Task: estimate the r2SCAN+rVV10 result for a film of thorium monotelluride (110) on calcium sulfate (001) (remark: this method failed a lab check: work of separation).
Answer: work of separation 0.470 J/m²

Task: estimate the r2SCAN+rVV10 result for Im-3m Na(100) on I4/mmm Hf3Te2(001).
Answer: work of separation 0.544 J/m², shortest distance across 3.13 Å and contact potential -1.45 eV

Task: estimate the r2SCAN+rVV10 result for a film of HfMo₂(110) on titanium nitride (100).
Answer: work of separation 3.09 J/m², shortest distance across 2.11 Å and contact potential 1.25 eV

Q: What does r2SCAN+rVV10 give for Fm-3m Pt(110) on Cmcm ZrGe2(021), fit 4?
A: The work of separation is 4.10 J/m², the shortest distance across is 2.37 Å and the contact potential is 0.694 eV.

Q: What does r2SCAN+rVV10 give for a film of cesium lead chloride (100) on sodium chloride (100)?
A: The work of separation is 0.345 J/m², the shortest distance across is 2.96 Å and the interface dipole is 0.0911 eV.

Q: What does r2SCAN+rVV10 give for P4/mbm Nb3B2(100) on P21/m Nb2Se3(10-1)?
A: The work of separation is 1.86 J/m², the shortest distance across is 2.57 Å and the contact potential is -0.888 eV.

Task: estimate the r2SCAN+rVV10 result for a film of Ir₃Si(001) on copper(110), coincidence cell 4.
Answer: work of separation 4.20 J/m², shortest distance across 2.43 Å and contact potential 0.808 eV

Task: estimate the r2SCAN+rVV10 result for a film of cubic lanthanum aluminate (110) on Ca₃PN(110).
Answer: work of separation 1.22 J/m², shortest distance across 2.17 Å and interface dipole 1.57 eV